Calculated properties

Within DFT-r2SCAN, O_i in low-density a-InGaZnO₄ (ρ = 5.24 g/cm³) (charge 0, as a peroxide ion, with O bonded to In at 2.14 Å, In at 2.15 Å, and O bonded to Zn at 2.04 Å, In at 2.28 Å) (remark: a learned potential made the glass) is found to have an internuclear separation of the bonded O–O pair of 1.533 angstrom, a highest harmonic vibrational frequency of the defect atoms (host fixed) of 818 cm-1 and a Bader charge averaged over those O atoms of -0.73 e.